Calculated properties

formula, system, functional, remark, result
a-Si₃N₄ slab terminated by NH₂ (4.3 nm⁻²) and NH (4.3 nm⁻²), "tricarbonyl(cycloheptatriene)molybdenum adsorbed on a full inhibitor layer of acetic acid (bound by AcOH + NH2* → C2H3O2* + NH3; 4.3 per nm²), 1.16 nm² supercell", transition-state theory on optB88-vdW//r2SCAN+rVV10, not checked against measurements; one patch of a glass that a learned potential made; the slab has a lower form; with estimated vibrations, Arrhenius activation energy of molecular desorption at 250 °C 0.96 eV; common logarithm of k_des in s⁻¹ for the molecularly adsorbed species leaving intact at 150 °C 6.5; common logarithm of k_des in s⁻¹ for the molecularly adsorbed species leaving intact at 250 °C 8.7; common logarithm of k_des in s⁻¹ for the molecularly adsorbed species leaving intact at 350 °C 10.2
OH-terminated amorphous SiO₂ (4.1 OH nm⁻²), "(2,4-dimethylpentadienyl)(ethylcyclopentadienyl)ruthenium adsorbed on a full inhibitor layer of acetic acid (bound by AcOH + OH* → C2H3O2* + H2O; 3.4 per nm²), less one molecule per cell,, 1.45 nm² supercell", transition-state theory on optB88-vdW//r2SCAN+rVV10, not checked against measurements; one patch of a glass that a learned potential made; the slab has a lower form; with estimated vibrations, Arrhenius activation energy of molecular desorption at 250 °C 0.95 eV; common logarithm of k_des in s⁻¹ for the molecularly adsorbed species leaving intact at 150 °C 7.6; common logarithm of k_des in s⁻¹ for the molecularly adsorbed species leaving intact at 250 °C 9.8; common logarithm of k_des in s⁻¹ for the molecularly adsorbed species leaving intact at 350 °C 11.2
bare tungsten(110), "tetrakis(dimethylamido)hafnium adsorbed on a full inhibitor layer of trichloro(propyl)silane (bound by Si(nPr)Cl3 → SiC3H7* + 3 Cl*; 1.3 per nm²), 1.48 nm² supercell", transition-state theory on optB88-vdW//r2SCAN+rVV10, "not checked against measurements; the inhibitors move aside, over an unknown barrier; with estimated vibrations", Arrhenius activation energy of molecular desorption at 250 °C 1.52 eV; common logarithm of k_des in s⁻¹ for the molecularly adsorbed species leaving intact at 150 °C 5.5; common logarithm of k_des in s⁻¹ for the molecularly adsorbed species leaving intact at 250 °C 9.0; common logarithm of k_des in s⁻¹ for the molecularly adsorbed species leaving intact at 350 °C 11.4
amorphous HfO2 with 6.7 OH per nm², "methoxo(methyl)bis(methylcyclopentadienyl)hafnium adsorbed on a full inhibitor layer of butylphosphonic acid (bound by BuPO3H2 + OH* → PC4H10O3* + H2O; 3.3 per nm²), 1.19 nm² cell", transition-state theory on ωB97M-V//r2SCAN+rVV10, not checked against measurements; one patch of a glass that a learned potential made; with estimated vibrations, Arrhenius activation energy of molecular desorption at 250 °C 0.95 eV; common logarithm of k_des in s⁻¹ for the molecularly adsorbed species leaving intact at 150 °C 7.4; common logarithm of k_des in s⁻¹ for the molecularly adsorbed species leaving intact at 250 °C 9.6; common logarithm of k_des in s⁻¹ for the molecularly adsorbed species leaving intact at 350 °C 11.1
OH-terminated amorphous Al₂O₃ (7.2 OH nm⁻²), "ethanethiol adsorbed, 1.11 nm² supercell", transition-state theory on r2SCAN+rVV10, not checked against measurements; one patch of a glass that a learned potential made; the slab has a lower form, "Arrhenius activation energy of molecular desorption at 250 °C 0.73 eV; lg(A/s⁻¹) for desorption of the undissociated molecule, T = 250 °C 17.0; common logarithm of k_des in s⁻¹ for the molecularly adsorbed species leaving intact at 150 °C 8.3; common logarithm of k_des in s⁻¹ for the molecularly adsorbed species leaving intact at 250 °C 10.0; common logarithm of k_des in s⁻¹ for the molecularly adsorbed species leaving intact at 350 °C 11.1; common logarithm of k_des in s⁻¹ for the molecularly adsorbed species leaving intact at 450 °C 11.9"
bare Ru(0001), "tetrakis(tert-butoxo)hafnium adsorbed on a full inhibitor layer of bis(dimethylamino)dimethylsilane (bound by SiMe2(NMe2)2 → SiC6H17N2* + ½ H2; 1.9 per nm²), less one molecule per cell,, 1.57 nm² cell", transition-state theory on r2SCAN+rVV10, not checked against measurements; with estimated vibrations, "Arrhenius activation energy of molecular desorption at 250 °C 1.32 eV; lg(A/s⁻¹) for desorption of the undissociated molecule, T = 250 °C 20.8; common logarithm of k_des in s⁻¹ for the molecularly adsorbed species leaving intact at 150 °C 5.1; common logarithm of k_des in s⁻¹ for the molecularly adsorbed species leaving intact at 250 °C 8.1; common logarithm of k_des in s⁻¹ for the molecularly adsorbed species leaving intact at 350 °C 10.1"
bare Mo(110), "tricarbonyl(trimethylenemethane)ruthenium adsorbed on a full inhibitor layer of trimethoxy(propyl)silane (bound by Si(nPr)(OMe)3 → SiC5H13O2* + CH2O* + ½ H2; 2.0 per nm²), 1.54 nm² cell", transition-state theory on r2SCAN+rVV10, not checked against measurements; with estimated vibrations, "Arrhenius activation energy of molecular desorption at 250 °C 0.57 eV; lg(A/s⁻¹) for desorption of the undissociated molecule, T = 250 °C 17.6; common logarithm of k_des in s⁻¹ for the molecularly adsorbed species leaving intact at 150 °C 10.7; common logarithm of k_des in s⁻¹ for the molecularly adsorbed species leaving intact at 250 °C 12.0; common logarithm of k_des in s⁻¹ for the molecularly adsorbed species leaving intact at 350 °C 12.9"